DFT results

crystal & space group & system & theory & volume [Å³ per atom] \\
\hline
NaTlO2 & R-3m & at 3 GPa & PET-OMAD-S (machine-learned potential) & 13 \\
RuRhAl$_{2}$ & P4/mmm, no. 123 & superlattice with 2/2 periodicity & GGA-PBEsol & 13 \\